A surface Pd atom (bonded to 9 Pd, and to C and Mo of the adsorbate; level with the adsorbate-free surface's top heavy atom; one of 2 alike) beside reacted Mo(CO)6 (split into C5MoO5 (on Pd) and CO (on Pd)) on clean (111) surface of palladium (θ = 0.95 nm⁻²) was studied in r2SCAN+rVV10 (remark: other products may be lower), where its shortest Pd–Pd bond length equals 2.71 Å, its longest Pd–Pd bond length equals 2.91 Å, its Pd–C bond length to the adsorbate equals 2.23 Å and its Pd–Mo bond length to the adsorbate equals 2.64 Å.